Simulation summary

| compound | space group | system | theory | result |
|---|---|---|---|---|
| TaZrC2 | P4/mmm | neutral vacant Zr site (Va_Zr), 32-atom cell, from the pure elements | MACE-MPA-0 (machine-learned potential) | ΔE_f 6.38 eV |
| fcc Cu | - | (001) surface plane, 3.6 Å film | PBEsol | average nearest-neighbor distance 2.468 Å; slab thickness between the outermost nuclei 1.700 Å; minimum interatomic distance 2.468 Å |
| ordered AgCl0.5Br0.5 | R-3m | (11-20) surface plane, 7.9 Å film | HSE06@PBE | VBM depth below vacuum 6.68 eV |
| ordered CuBr0.25Cl0.75 | P-43m | - | GFN1-xTB (tight binding) | v_L (polycrystal) 4.176 km s⁻¹; isotropic aggregate V_S 1.711 km s⁻¹; Θ_D (elastic) 206.8 K |